According to r2SCAN+SOC, the (100) facet of intermetallic CuIn [I4/m, No. 87] (slab thickness = 14.1 Å) has a mean density of states in a window of roughly ±0.2 eV centred on E<sub>F</sub> of 0.375 states/eV per atom.
At the r²SCAN level, the (110) facet of intermetallic TiNb<sub>2</sub>V [F-43m, No. 216] (slab thickness = 9.0 Å) shows a mean density of states in a window of roughly ±0.2 eV centred on E<sub>F</sub> of 1.083 states/eV per atom, a spin polarization near the Fermi level of 1.40 % and a maximum site-projected spin moment of 2.305 μ_B.
At the DFT-LDA level, the (100) surface of CaRhGa3 [I4mm] (12.6 Å film) (remark: doubtful: the cell's symmetry or starting geometry may have kept it from a lower structure) shows a mean density of states in a window of roughly ±0.2 eV centred on E<sub>F</sub> of 0.538 states/eV per atom.
According to HSE, the (001) facet of cobalt selenide Co<sub>5</sub>Se<sub>8</sub> [F-43m, No. 216] (slab thickness = 4.8 Å) has a mean density of states in a window of roughly ±0.2 eV centred on E<sub>F</sub> of 0.446 states/eV per atom.
At the r2SCAN+SOC level, the (001) surface of UMoC2 [Pnma] (5.5 Å film) shows a mean density of states in a window of roughly ±0.2 eV centred on E<sub>F</sub> of 1.190 states/eV per atom.
At the HSE level, a (001)-oriented film of intermetallic ZrAuAl<sub>2</sub> (~13 Å thick, indexed on the ordered crystal's axes, outermost Al replaced by In) shows a mean density of states in a window of roughly ±0.2 eV centred on E<sub>F</sub> of 0.537 states/eV per atom.
At the r²SCAN level, intermetallic TiIrAl<sub>2</sub> [I-4m2, No. 119] shows a mean density of states in a window of roughly ±0.2 eV centred on E<sub>F</sub> of 0.422 states/eV per atom and a mean Fermi velocity ⟨v<sub>F</sub>⟩ of 4.784 10⁵ m/s.
At the r²SCAN level, a (001) film of Zr4NbC4 (about 9 Å thick (on the ordered crystal's own axes), with Ge for the outermost C) shows a mean density of states in a window of roughly ±0.2 eV centred on E<sub>F</sub> of 0.604 states/eV per atom.
At the GGA-PBEsol level, the (010) facet of yttrium gallium selenide Y<sub>3</sub>GaSe<sub>2</sub> [Immm, No. 71] (slab thickness = 14.4 Å) shows a mean density of states in a window of roughly ±0.2 eV centred on E<sub>F</sub> of 0.291 states/eV per atom.
According to GGA-PBEsol, the (110) facet of intermetallic Pt<sub>3</sub>Au [Pmmm, No. 47] (slab thickness = 11.4 Å) has a mean density of states in a window of roughly ±0.2 eV centred on E<sub>F</sub> of 1.606 states/eV per atom.
According to mBEEF, a (001)-oriented film of intermetallic Au<sub>3</sub>Ag<sub>6</sub>In<sub>2</sub> (~10 Å thick, indexed on the ordered crystal's axes, outermost Ag replaced by Bi) (remark: doubtful) has a mean density of states in a window of roughly ±0.2 eV centred on E<sub>F</sub> of 0.281 states/eV per atom.
According to MS1, the (100) facet of hafnium aluminum phosphide Hf<sub>4</sub>AlP [I422, No. 97] (slab thickness = 13.1 Å) has a mean density of states in a window of roughly ±0.2 eV centred on E<sub>F</sub> of 0.548 states/eV per atom.